Computed values

Compound  Symmetry  Method  Bulk modulus [GPa]
Mg2Pd3Sb  P-3m1  r2SCAN  115
CSnV₂ MAX phase  -  PBEsol  147
Mn₉O₁₆Zn₃  P-4m2, #115  r2SCAN+rVV10  160
Bi₃In₃Zr₁₀  P-62m, #189  r2SCAN+rVV10  108
Co₆InTi₅  Cmmm, #65  r2SCAN  161
AsTe₃Y₃  P2₁/m, #11  r2SCAN+rVV10  45
C₄Hf₃Zr  Pm-3m, #221  r2SCAN  242
As₂Ni₂O₈Sr  R-3, #148  r2SCAN+U  73
Ra3Ga3N5  C2/c  r2SCAN  80
Ta₅W₁₁  Pm, #6  PBEsol  287
Ca₂MnS₃  Pnma, #62  r2SCAN+rVV10  57
CaGeTe₂  Pm, #6  r2SCAN+rVV10  35
O₁₂Sb₅Y₃  I-43m, #217  r2SCAN  72
AuIn₃O₆  P-1, #2  r2SCAN  171
Co₇Mn  Fm-3m, #225  r2SCAN  192
MgMnO3  R-3  r2SCAN+U  182
WRu3  P63/mmc  r2SCAN  335
AlGe₃Ni₄  R3, #146  r2SCAN  161
AlFO₄Sr₃  I4/mcm, #140  r2SCAN+rVV10  104
Ga₂Sc  Cmmm, #65  r2SCAN  82
eta-carbide-type OZn₃Zr₃  -  r2SCAN  134
AlCo₂Fe  Fm-3m, #225  r2SCAN  205
stannite CdCu₂GeSe₄  -  r2SCAN  64
Ti2PdC  P63/mmc  r2SCAN  182